Within HSE06 with spin-orbit coupling, Ac3BiTe3 in R3c is found to have an excess of the least direct gap over the band gap by HSE06 with spin-orbit coupling of 0.00 eV and a narrowing of HSE06's band gap by spin-orbit coupling of 0.39 eV.

Ti8Si in Cmmm was studied in r2SCAN (remark: the magnetic order is undecided), where its net magnetic moment equals 0.03 μB per atom.

Within r2SCAN, monoclinic ScOF in P21/c is found to have a formation energy of -4.09 eV per atom.

Within r2SCAN+rVV10, the (0001) surface of CoPo2 in P-3m1 (no spin) is found to have a work function of 4.64 eV.